formula	system	method	remark	result
non-crystalline SiO$_{2}$ with 4.1 surface OH groups per square nanometer	reaction O-H* + MoCp2H2 → O-MoH(C5H5)2* + H2 (MoCp2H2 = bis(cyclopentadienyl)dihydridomolybdenum) at a full inhibitor layer of bis(dimethylamino)dimethylsilane (bound by SiMe2(NMe2)2 + H* → SiC4H12N* + C2H7N; 2.1 per nm²), surface cell area 1.45 nm²	HSE06-D3(BJ)//r²SCAN+rVV10	not checked against measurements; a spectator ligand has slipped on or left its metal; an unconfirmed saddle; one patch of a glass that a learned potential made; the slab has a lower form	transition-state energy (relative to the separated reactants) 2.36 eV; activation barrier (from the adsorbed state) 3.24 eV; shift of the transition-state energy by the inhibitor (inhibited less uninhibited surface, each at its best site) 2.11 eV
clean Mo(110) surface	reaction Mo(NtBu)2(NMe2)2 → Mo(NtBu)(NMe2)2* + NtBu* (Mo(NtBu)2(NMe2)2 = bis(tert-butylimido)bis(dimethylamido)molybdenum) at a full inhibitor layer of aniline (bound by aniline → C6H6N* + ½ H2; 2.6 per nm²), less one molecule per cell,, surface cell area 1.54 nm²	optB88-vdW//r²SCAN+rVV10	not checked against measurements	transition-state energy (relative to the separated reactants) 0.65 eV; activation barrier (from the adsorbed state) 1.86 eV; shift of the transition-state energy by the inhibitor (inhibited less uninhibited surface, each at its best site) 4.87 eV; reaction energy (from the separated reactants to the adsorbed products) 0.52 eV